Calculated properties

formula, symmetry, functional, remark, result
K₂Cu₂MnCl₆, "C2/m, #12", r²SCAN+U+rVV10, -, volume 24.2 A^3/atom
RbBiHgCl₆, "P3̄1c, #163", r²SCAN+rVV10, -, band center ε_5d − E_VBM of occupied Hg states -5.02 eV; 3p orbital population per Cl atom (occupied states) 5.5; band center ε_3p − E_VBM of occupied Cl states -1.48 eV
Ta₈NbMo₂, "C2/m, #12", r2SCAN, -, Im ε_inter at ħω = 3 eV 18; Im ε_inter at ħω = 5 eV 17
Rh₂(SeO₃)₃, "P6₃/m, #176", r2SCAN, -, "hole effective mass mh* in the (001) plane 37 m₀; m*h,∥c 1.5 m₀"
C₈H₈Cu₃I₃N₆S, "P1̄, #2", r²SCAN+rVV10 shifted to the HSE06 gap, -, RI (long-wavelength limit) 1.97; electronic dielectric constant 3.90; RI at 589 nm 2.04; long-wavelength refractive-index anisotropy 0.239; birefringence (λ = 589 nm) 0.267; Abbe no. 20
LaMo2O7F, P2/c, r2SCAN, -, elastic stiffness C44 36.1 GPa; elastic stiffness C55 15.6 GPa; elastic stiffness C66 7.3 GPa; elastic stiffness C15 0.4 GPa; elastic stiffness C25 0.4 GPa; elastic stiffness C35 -5.7 GPa
In₂AlAsSe₃, "Cm, #8", r²SCAN+rVV10, -, volume 27.2 A^3/atom
RbNaPtCl₆, "P312, #149", r²SCAN+rVV10, -, cohesive energy including spin-orbit coupling 3.08 eV atom⁻¹
Sr₂PdAuSb₂, "P6̄m2, #187", r²SCAN+rVV10, -, rigidity modulus 29.1 GPa; E 75.1 GPa; Poisson ratio 0.29; calculated density 7.29 g/cm^3; bulk modulus 54.6 GPa; Ranganathan–Ostoja-Starzewski anisotropy index 0.50
PtIn₄, "I4/mmm, #139", r2SCAN, -, real permittivity ε′ at 633 nm -10; imaginary permittivity ε″ at 633 nm 21
C₁₂H₂₄N₃O₁₂Tb, "R3, #146", r²SCAN+rVV10 shifted to the HSE06 gap, 4f levels left out, energy at which direct absorption first reaches 1 per micrometre 6.71 eV; calculated absorption onset relative to the band gap 0.08 eV; energy at which direct absorption first reaches 10 per micrometre 6.76 eV; coefficient of direct absorption for 589 nm light 0.00 per μm; photovoltaic efficiency limit of a 0.5 μm film from direct optical transitions 0.0 %
BiMnSe₃, "P2₁/m, #11", r²SCAN+rVV10, elastically unstable, calculated density 6.58 g/cm^3
Mg₃Ni₄Ge₄, "Immm, #71", r2SCAN, -, volume-normalised absorption cross-section of a small spherical particle in water over 400–700 nm 17 μm²/μm³; volume-normalised absorption cross-section of a small spherical particle in water over 700–1350 nm 6.3 μm²/μm³
MnPuF₆, "Fm3̄m, #225", r²SCAN+U, -, volume 19.0 A^3/atom
La2TaRh3As4, P-4m2, r2SCAN, -, bulk modulus B 135 GPa
Tl₂MnTi₂S₆, "C2/m, #12", r2SCAN, -, Mn magnetic moment 4.21 μ_B; Ti magnetic moment 0.15 μ_B
C₁₈H₁₀O₃S₃, "P1̄, #2", r²SCAN+rVV10, -, formation energy -0.08 eV atom⁻¹
YCuAl3, I4mm, r2SCAN, -, Y 4d projected DOS at the Fermi level (states/eV per Y atom) 0.48; Cu 3d projected DOS at the Fermi level (states/eV per Cu atom) 0.053; Al 3p projected DOS at the Fermi level (states/eV per Al atom) 0.18
Hf₃Ni₂IrGa₃, "P6̄2m, #189", r2SCAN, -, reflectivity for light of wavelength 450 nm 54 %; reflectivity for light of wavelength 550 nm 51 %; reflectivity for light of wavelength 633 nm 48 %; reflectivity for light of wavelength 650 nm 49 %
La₃Ru₂Ag, "P4/mmm, #123", r2SCAN, -, rigidity modulus 17.2 GPa; E 47.8 GPa; Poisson ratio 0.39; calculated density 8.33 g/cm^3; bulk modulus 72.3 GPa; Ranganathan–Ostoja-Starzewski anisotropy index 2.6
Cu13Al3, Amm2, r2SCAN, -, Bader volume averaged over Cu sites 13.0 Å3; Bader volume averaged over Al sites 7.4 Å3
Ca₂VO₃, "Immm, #71", r²SCAN+U, -, Bader volume averaged over Ca sites 11.0 Å3; Bader volume averaged over V sites 10.9 Å3; Bader volume averaged over O sites 13.8 Å3
Ni2SnSe3, P-3m1, r2SCAN, -, fractional change in magnetic moment per fractional change in volume 0.70; bulk modulus 61.4 GPa
CrTiWO₆, "P4₂nm, #102", r²SCAN+U, -, 300 K effective density of valence-band states NV 9e+20 cm⁻³; energy separation to the next valence band of the same spin 0.00 eV; energy separation between the spin-up and spin-down valence-band maxima 1.28 eV